MnAl2Te4 in I-42m was studied in r2SCAN+rVV10, where its highest phonon frequency equals 370 cm-1, its highest longitudinal phonon frequency at gamma equals 369 cm-1, its mean phonon frequency equals 159 cm-1, its Debye temperature of the mean phonon frequency equals 305 K, its widest phonon gap equals 69 cm-1 and its zero point energy equals 29.6 meV/atom.
Within r2SCAN+rVV10, Y6C2N in C2/m is found to have a theoretical band gap of 0.00 eV.
The Zn 2p3/2 photoelectron line of Ti2ZnN in R-3m was studied in HSE06 hybrid DFT, where its binding energy from the Fermi level equals 1018.33 eV.
Within r2SCAN + spin-orbit coupling, AgCu2TaSe4 in P-42m is found to have a undoped Seebeck coefficient (a, 900 K) of 72 μV/K and a undoped Seebeck coefficient (c, 900 K) of 478 μV/K.
Within r2SCAN+rVV10, 2H-tungsten telluride in P6_3/mmc is found to have a rms displacement at 298 K (W, c) of 0.078 Å, a rms displacement at 298 K (W, perpendicular to c) of 0.074 Å, a rms displacement at 298 K (Te, c) of 0.086 Å and a rms displacement at 298 K (Te, perpendicular to c) of 0.076 Å.
Zr2Ni2AlBi in I-42d was studied in HSE06 + spin-orbit coupling, where its undoped conductivity over relaxation time (600 K) equals 0.019 ×10¹⁸ per Ω m s and its undoped conductivity over relaxation time (900 K) equals 0.32 ×10¹⁸ per Ω m s.
Within r2SCAN + spin-orbit coupling, n-type carriers in cesium tetrafluoroaurate in Immm is found to have a highest power factor over relaxation time (300 K) of 14 ×10¹⁰ W/(m K² s), a highest power factor over relaxation time (600 K) of 13 ×10¹⁰ W/(m K² s) and a highest power factor over relaxation time (900 K) of 11 ×10¹⁰ W/(m K² s).
Within HSE06 hybrid DFT, positive charge carriers (holes) in HoMgIn in P-62m is found to have a Seebeck coefficient at 300 K (doping 1e+18 per cm³) of -12 μV/K, a Seebeck coefficient at 300 K (doping 1e+19 per cm³) of -12 μV/K, a Seebeck coefficient at 300 K (doping 1e+20 per cm³) of -12 μV/K and a Seebeck coefficient at 300 K (doping 1e+21 per cm³) of 13 μV/K.
N-type carriers in ordered HfSe1.5S1.5 in Pm was studied in HSE06 + spin-orbit coupling, where its highest power factor over relaxation time (300 K) equals 26 ×10¹⁰ W/(m K² s), its highest power factor over relaxation time (600 K) equals 59 ×10¹⁰ W/(m K² s) and its highest power factor over relaxation time (900 K) equals 87 ×10¹⁰ W/(m K² s).
Within r2SCAN+rVV10, TlTbSe2 in R-3m is found to have a mean phonon frequency (Tl) of 44 cm-1, a mean phonon frequency (Tb) of 103 cm-1 and a mean phonon frequency (Se) of 130 cm-1.
Within r2SCAN meta-GGA, rhodium sesquisulfide in Pbcn is found to have a mean electronic permittivity of 20.53.
Within r2SCAN meta-GGA, La2OS2 in P2_1/c (evaluated at temperature T = 300 K) is found to have a frequency below which heat is carried (50%) of 43 cm-1 and a frequency below which heat is carried (90%) of 122 cm-1.
Within r2SCAN + spin-orbit coupling, holes in PbSe in P63mc (remark: The undoped crystal's own electrons and holes change the coefficient by 10 μV/K or more up to 10¹⁸ per cm³ at 300 K, up to 10¹⁹ at 600 K and up to 10²⁰ at 900 K, and the second set's often at heavier doping and lower temperature too. Those values, of which some even have their sign reversed, hang on the gap, and on giving electrons and holes the same relaxation time. r2SCAN usually makes a gap too narrow. HSE06 gives these bands a gap of 0.11 eV) is found to have a highest power factor over relaxation time (300 K) of 5.3 ×10¹⁰ W/(m K² s), a highest power factor over relaxation time (600 K) of 19 ×10¹⁰ W/(m K² s) and a highest power factor over relaxation time (900 K) of 37 ×10¹⁰ W/(m K² s).
Within HSE06 + spin-orbit coupling, positive charge carriers (holes) in Tl3VSe4 in I-43m is found to have a Seebeck coefficient at 600 K (doping 1e+18 per cm³) of 780 μV/K, a Seebeck coefficient at 600 K (doping 1e+19 per cm³) of 582 μV/K, a Seebeck coefficient at 600 K (doping 1e+20 per cm³) of 384 μV/K and a Seebeck coefficient at 600 K (doping 1e+21 per cm³) of 186 μV/K.
Positive charge carriers (holes) in low quartz (silicon dioxide) was studied in HSE06 + spin-orbit coupling, where its Seebeck coefficient at 300 K (doping 1e+18 per cm³) equals 804 μV/K, its Seebeck coefficient at 300 K (doping 1e+19 per cm³) equals 605 μV/K, its Seebeck coefficient at 300 K (doping 1e+20 per cm³) equals 408 μV/K and its Seebeck coefficient at 300 K (doping 1e+21 per cm³) equals 215 μV/K.
SnRuSbO6 in P4_2nm was studied in r2SCAN meta-GGA, where its rms displacement at 298 K (O, c) equals 0.062 Å and its rms displacement at 298 K (O, perpendicular to c) equals 0.078 Å.
Within HSE06 + spin-orbit coupling, n-type carriers in LuBiO4 in P2_1/c is found to have a Seebeck coefficient at 600 K (doping 1e+18 per cm³) of -463 μV/K, a Seebeck coefficient at 600 K (doping 1e+19 per cm³) of -269 μV/K and a Seebeck coefficient at 600 K (doping 1e+20 per cm³) of -106 μV/K.
Within r2SCAN meta-GGA, KGa(SeO3)2 in Pnma is found to have a mean phonon frequency (K) of 116 cm-1, a mean phonon frequency (Ga) of 219 cm-1, a mean phonon frequency (Se) of 263 cm-1 and a mean phonon frequency (O) of 440 cm-1.
Within HSE06 + spin-orbit coupling, holes in Sr2LaTaN4 in Pmn21 is found to have a Seebeck coefficient at 600 K (doping 1e+18 per cm³) of 707 μV/K, a Seebeck coefficient at 600 K (doping 1e+19 per cm³) of 508 μV/K, a Seebeck coefficient at 600 K (doping 1e+20 per cm³) of 312 μV/K and a Seebeck coefficient at 600 K (doping 1e+21 per cm³) of 135 μV/K.
N-type carriers in bismuth orthosilicate in I-43d was studied in r2SCAN + spin-orbit coupling, where its highest power factor over relaxation time (300 K) equals 8.2 ×10¹⁰ W/(m K² s), its highest power factor over relaxation time (600 K) equals 8.8 ×10¹⁰ W/(m K² s) and its highest power factor over relaxation time (900 K) equals 9.0 ×10¹⁰ W/(m K² s).
Within HSE06 + spin-orbit coupling, positive charge carriers (holes) in tantalum mononitride in I4_1md is found to have a highest power factor over relaxation time (with a coefficient of at least 100 microvolt per K, 300 K) of 3.4 ×10¹⁰ W/(m K² s), a highest power factor over relaxation time (with a coefficient of at least 100 microvolt per K, 600 K) of 9.8 ×10¹⁰ W/(m K² s) and a highest power factor over relaxation time (with a coefficient of at least 100 microvolt per K, 900 K) of 26 ×10¹⁰ W/(m K² s).
Within HSE06 hybrid DFT, the Mo 3d5/2 core level of Gd2MoO6 in C2/c is found to have a binding energy from the valence band top of 229.58 eV.
Within PBEsol + spin-orbit coupling, HfCuGe in I4/mmm is found to have a resistivity rise at 300 K of 0.36 % per K, a resistivity at 77 K of 1.9 μΩ cm, a resistivity of 8nm wire along best of three axes at 300 K of 29 μΩ cm, a current weighted mean free path at 300 K of 15 nm, a Drude lifetime at 300 K of 22 fs and an electronic thermal conductivity by Wiedemann Franz at 300 K of 59 W/(m K).
Within PBEsol + spin-orbit coupling, Hf2ZrN in Cmmm is found to have a plasma energy (a) of 2.9 eV, a plasma energy (b) of 3.5 eV and a plasma energy (c) of 4.2 eV.